Q: What does r²SCAN+rVV10 give for PCl3 on am-SiO2 with a surface OH concentration of 4.1×10¹⁴ cm⁻² (associative (non-dissociative) adsorption at 0.69 nm⁻²) (remark: this method missed its lab check; one small patch, and a learned potential made the glass; the surface is metastable, as it has a lower form)?
A: The adsorption energy, negative when adsorption is favourable is -0.63 eV.

Q: What does HISS + transition-state theory with a kT/h prefactor give for a Si dangling bond (backed by three Si) near the interface of Al2O3 on Si(001) (0.5 Å into the Si from interface 2, the lower (001) face of Si against Al2O3, total charge 0, reaction: Si• + H2 → Si-H + H) (remark: one path at one site in one model; the released atom ends up bonded, not free; the same calculation in HSE06 missed its lab check)?
A: The log10(k_forward [s⁻¹]), ZPE included, at 125 °C is 2.0, the log10(k_forward [s⁻¹]), ZPE included, at 400 °C is 6.7, the log10 of the ZPE-corrected reverse rate constant in s⁻¹ at 125 °C is 2.0 and the log10 of the ZPE-corrected reverse rate constant in s⁻¹ at 400 °C is 6.7.

Task: estimate the binary-encounter-Bethe (BEB) theory on Hartree-Fock orbitals with an ωB97M-V threshold result for gaseous TeH(SH) (name: hydrido(sulfanyl)tellurium) (remark: not checked against measurements).
Answer: k_ion (Maxwellian electrons, kBT = 2 eV) 5.8e-16 m³/s, k_ion (Maxwellian electrons, kBT = 3 eV) 3.9e-15 m³/s, k_ion (Maxwellian electrons, kBT = 5 eV) 2e-14 m³/s and k_ion (Maxwellian electrons, kBT = 10 eV) 8.7e-14 m³/s

Q: What does DFT-PBEsol give for B2 RuHf in #221 (r2SCAN-relaxed structure)?
A: The Fermi velocity averaged over the Fermi surface is 8.10 ×10⁵ m/s.

Q: What does DD-PBE0 on HSE06 geometries give for a complex of an O vacancy and a N-for-O substitution in HfO2 in #29 (charge 0, spin 1/2, on the O site with 3 Hf at a mean 2.10 Å and the O site with 4 Hf at a mean 2.18 Å, about C1 symmetry, nucleus: Hf with 6 O at 2.06 to 2.26 Å and 1 N at 2.14 Å, 6.39 Å from the atom with the most spin) (remark: the electron may be partly the host's own)?
A: The Voronoi spin population of the atom is 0.010 electrons.

Task: estimate the ωB97M-V without VV10//ωB97X-D3(BJ) result for gaseous FeO(OH) (name: hydroxooxoiron) (remark: not checked against measurements; a ground state's spin is unsure).
Answer: mean electronic polarisability at zero frequency 5.84 Å³

Q: What does LAK on r²SCAN geometries give for an O atom (bonded to 2 In and 2 Zn at 1.98 to 2.17 Å) in amorphous 5:1:6 indium-gallium-zinc oxide (pristine structure from quench run 3) (remark: such values missed their lab check; a learned potential made the glass)?
A: The C_Q (e²qQ/h) of ¹⁷O is -2.05 MHz.

Q: What does DFT (r2SCAN) give for Cu substituting for Co at the Σ11 (113)[1-10] symmetric tilt grain boundary in fluorite CoSi2 (substituting for Co 3.6 Å from the boundary plane, one solute atom per 0.94 nm²) (remark: not checked against measurements)?
A: The bulk-to-segregation-site energy difference for the solute, substitutional in bulk CoSi2 as reference (negative = exothermic segregation) is 0.10 eV.

Task: estimate the RPBE ΔSCF on r²SCAN+rVV10 geometries result for a C atom (in C2H5; bonded to 2 H and C, and to 3 Mo of the surface) of reacted EtI (split into C2H5 (on Mo) and I (on Mo)) on clean Mo(110) (areal coverage of 0.89 per square nanometer) (remark: its lab check passed, but had no case like this; other products may be lower).
Answer: binding energy Eb of the carbon 1s level with respect to the Fermi energy after calibration to one experimental line 284.72 eV

Q: What does PW6B95-D3(BJ)//ωB97X-D3(BJ) (ωB97X-V for some structures) give for gas-phase protolytic ligand exchange between WCl6 and CH3CH(CH3)OH forming W(CH3CH(CH3)O)Cl5 and HCl (remark: the same calculation in ωB97M-V missed its lab check on activation energies)?
A: The activation enthalpy ΔH‡ at 298 K for the singlet pathway from isolated reactants is 63.2 kJ mol⁻¹.

Task: estimate the DFT (r2SCAN) result for beta-Ga2O3 (C2/m) containing 3.2×10²¹ tin atoms per cubic centimeter in place of 8.33% of its gallium atoms (periodic array of neutral dopants, site beside 6 O, at the undoped r2SCAN lattice, site symmetry m) (remark: not checked against measurements).
Answer: change in the Fermi level's height above the CBM on including SOC (rigid bands of the undoped host filled with as many electrons) 0.000 eV

Q: What does DFT (r2SCAN) give for a Ga atom (bonded to 6 O; to 5 O without the defect; 2.63 Å from the defect) at interstitial H (charge -1; as a hydroxyl; nearest metals In at 2.6 Å, Ga at 2.6 Å, In at 2.8 Å, In at 2.8 Å and In at 3.1 Å) in amorphous In-Ga oxide (In:Ga = 3:1) (remark: not checked against measurements; a learned potential made the glass; it may ionize in a larger cell; metals trap two of the electrons, and in HSE06 such forms are almost never as stable as charge +1; includes a lasting rearrangement of the glass; without the cell's charged background, about 0.2 eV higher per unit of positive charge; with the core hole its sign may differ)?
A: The initial-state contribution to the Ga 1s binding energy shift from the average over Ga atoms in the defect-free film is -0.32 eV and the ΔEB(Ga 1s, initial state) with respect to the same site in the defect-free cell is -0.11 eV.

Task: estimate the ωB97M-V//ωB97X-D3(BJ) result for NbF2Cl3⁻(g) → NbFCl3(g) + F⁻(g) (remark: not checked against measurements).
Answer: E_diss at 0 K 4.54 eV

Task: estimate the DFT (r2SCAN) result for an O atom (bonded to 2 Ga and 1 Zn; 3.11 Å from the defect) at an O vacancy holding one H (charge +1; as H on metal; the missing O was bonded to 2 In and 2 Zn; nearest metals Zn at 1.8 Å, Zn at 1.8 Å, In at 2.6 Å, In at 2.7 Å and Ga at 2.8 Å) in a-InGaZnO4 (cooling rate 270 K/ps) (remark: not checked against measurements; a learned potential made the glass; without the cell's charged background, about 0.2 eV higher per unit of positive charge; with the core hole its sign may differ).
Answer: initial-state contribution to the O 1s binding energy shift from the average over O atoms in the defect-free film -0.12 eV and ΔEB(O 1s, initial state) with respect to the same site in the defect-free cell -0.05 eV

Task: estimate the hybrid DFT (HSE06) result for an Ag-for-Ti substitution in rutile TiO2 (M_tot = 0 μ_B at q = +1, M_tot = 1 μ_B at q = 0) (remark: the same atoms are lower as another defect; depends on the cell's size; the host also self-traps holes; such energies were too low in their lab check).
Answer: vertical photoionization energy for hole emission from charge state +1 1.60 eV

Task: estimate the RPBE//r²SCAN+rVV10 result for the removal of one surface atom as CuCl2(g) on Cu(110) + 11.2 Cl/nm² (adsorbed on the bare surface) (surface area of 0.72 nm² per cell) (remark: not checked against measurements; a rebuilt layer, which a real surface needn't reach; an upper bound).
Answer: energy of removal at the most favourable site found, using surface ligands where any are needed -0.61 eV

Task: estimate the r²SCAN+rVV10 result for polar orthorhombic (Pca21) Hf0.5Zr0.5O2 with W on 12.5% of the cation sites and compensating vacancies on 6.25% of the cation sites (stress-free, one quasi-random Zr14Hf12W4O64 cell) (remark: the polar phase is strongly distorted).
Answer: mean Z* of W 7.01 e, mean Z* of Hf 5.33 e, mean Z* of Zr 5.41 e and mean Z* of O -2.62 e

Q: What does ωB97X-D3(BJ) give for the gas-phase abstraction Si(CH3)3(N(CH3)2) + OH → Si(CH2)(CH3)2(N(CH3)2) + H2O?
A: The interatomic distance R(O-H) of the newly created bond in the second product is 0.96 Å, the second-product Mayer bond order for the newly created O–H bond is 1.00 and the net charge on O in the second product from Hirshfeld population analysis is -0.33 e.

Q: What does r²SCAN-D4//ωB97X-D3(BJ) give for the gas-phase dissociative ionization e⁻ + [InH3]2 → InH3⁺ (as loosely held pieces) + InH3 + 2 e⁻ (remark: not checked against measurements)?
A: The thermochemical threshold Eth(0 K) is 10.52 eV.

Q: What does RPBE//rev-vdW-DF2 give for splitting of chemisorbed Co(PF3) into a cobalt adatom and adsorbed PF3 on CoSi(100) with a mixed cobalt/silicon termination?
A: The activation barrier relative to the adsorbed reactant is 0.28 eV.

Task: estimate the r²SCAN+rVV10 result for HF on the wurtzite ZnO (10-10) surface, bare (coverage 0.75 per nm², reacted: split into F (on Zn) and H (on O), 1 F-H bond opened).
Answer: adsorbate Bader charge (all original atoms) -0.17 e and vacuum level shift ΔE_vac due to adsorption 0.05 eV

Q: What does LAK on r²SCAN geometries give for an O atom (bonded to 3 Ga; 2.61 Å from the defect) at an O vacancy holding one H (charge -1; as H on metal; the missing O was bonded to 3 Ga; nearest metals Ga at 1.7 Å, Ga at 1.8 Å, Ga at 2.5 Å, Ga at 3.0 Å and Ga at 3.7 Å) in Ga2O3 in the amorphous phase (remark: such values missed their lab check; a learned potential made the glass; metals trap two of the electrons, and in HSE06 such forms are almost never as stable as charge +1; the sign means little, as η is near 1)?
A: The C_Q (e²qQ/h) of ¹⁷O is 2.83 MHz.

Q: What does r²SCAN+rVV10 give for tetragonal P42/nmc ZrO2 with Ca substituting 3.12% of the cation sites and charge-compensating vacancies on 1.56% of the O sites (lattice-matched to the polar phase's (111) plane under 0% biaxial strain, own minimum-energy orientation, cation disorder from a single Zr31CaO63 SQS) (remark: this method missed its lab check)?
A: The εr^S (static, mean) is 46.9, the static κ normal to the film at fixed strain, fourfold axis about 55° off the film normal is 45.6, the smallest eigenvalue of the static εr tensor at zero strain change is 19.7, the intermediate principal static dielectric constant at constant strain is 59.8 and the maximum principal static dielectric constant, strain-clamped is 61.1.

Task: estimate the HSE06-D3(BJ)//r²SCAN+rVV10 result for the reaction O-H* + GaMe3 → O-GaMe2* + CH4 (GaMe3 = trimethylgallium) on amorphous Al2O3 with 7.2 OH per nm² (1.11 nm² cell) (remark: r2SCAN+rVV10 missed its lab check on barriers; one patch of a glass that a learned potential made; the slab has a lower form).
Answer: transition-state energy referenced to the reactants at infinite separation -0.79 eV

Task: estimate the r²SCAN-D4//ωB97X-D3(BJ) result for the gas-phase ion-pair formation e⁻ + ScH(NHMe)2 → ScH(NHMe)⁻ + NHMe⁺ (rearranged) + e⁻ (remark: not checked against measurements).
Answer: thermochemical threshold Eth(0 K) 9.44 eV

Task: estimate the HSE06-D3(BJ)//r²SCAN+rVV10 result for the etch step (*Si)(*SiH)2SiH + H2(g) → (*Si)(*SiH)SiH2 + *SiH2 (H2 breaking the Si-Si chain bond) on hydrogen-terminated silicon (110) with one Si-H bond per top-layer atom (simulation cell of 1.25 nm²) (remark: not checked against measurements).
Answer: pre-reaction adsorption energy (negative = favorable) -0.05 eV and E_rxn (product minus isolated reactants) 0.77 eV

Q: What does r²SCAN+rVV10 give for ZrCp(NMe2)3 adsorbed on hydroxylated bixbyite Y2O3(111), with 3.1 bridging OH per nm² (associative (non-dissociative) adsorption at 0.52 nm⁻²)?
A: The Bader net charge on the adsorbed molecule or its fragments is -0.19 e and the vacuum level shift ΔE_vac due to adsorption is 0.22 eV.

Q: What does optB86b-vdW on r²SCAN geometries give for Ru migration by the vacancy mechanism in TaSi2 in P6222 (on Ta's site, paired with a vacancy of Ta) (remark: not checked against measurements; an upper bound; activation energies built on it missed their lab check)?
A: The migration energy along [001] is 5.64 eV, the upper bound on the 3D migration barrier is 5.82 eV and the highest saddle-point energy for solute jumps, relative to the most stable solute–vacancy pair is 4.05 eV.

Q: What does PBE0-D3(BJ)/SMD//B3LYP-D4 with no outer waters give for the aqueous conversion of [Ni(C4H3O6)(H2O)3]⁻ (octahedral, triplet, ligand bound by 1 alcohol O and 2 carboxyl O, protonated at alcohol O) to [Ni(C4H3O6)(H2O)3]⁻ (octahedral, triplet, ligand bound by 1 alcohol O, 1 alcohol OH and 1 carboxyl O, protonated at coordinated alcohol O) (ligand, in any protonation state: L-tartrate) (remark: not checked against measurements)?
A: The change in standard Gibbs free energy at 25 °C is 3.3 kJ mol⁻¹.

Q: What does r²SCAN + transition-state theory with a kT/h prefactor give for O-vacancy defect near the interface of an amorphous HfO2 film on amorphous In3GaZn2O8 (1.2 Å into the amorphous HfO2 from interface 2, total charge +2, reaction: H in the O vacancy + H on a nearby anion → the vacancy + H2) (remark: one path at one site in one model; an end point may not be fully relaxed; may include a change elsewhere in the stack; the reactants have a lower arrangement; not checked against measurements)?
A: The log10(k_forward [s⁻¹]), ZPE included, at 125 °C is 7.3 and the log10(k_forward [s⁻¹]), ZPE included, at 400 °C is 9.8.

Task: estimate the DFT (r2SCAN) result for WSi2 in I4/mmm (C11b structure, in uniaxial strain normal to (001), lateral lattice held).
Answer: true tensile stress σ at ε = 1.2% 6.67 GPa, true tensile stress σ at ε = 3% 15.3 GPa, true tensile stress σ at ε = 6% 26.3 GPa and true tensile stress σ at ε = 9% 33.7 GPa

Task: estimate the PBE0-D3(BJ)//ωB97X-D3(BJ) result for the gas-phase ion-pair formation e⁻ + TiCp2Cl2 → TiCp2Cl⁺ + Cl⁻ + e⁻ (remark: not checked against measurements).
Answer: thermochemical threshold Eth(0 K) 6.32 eV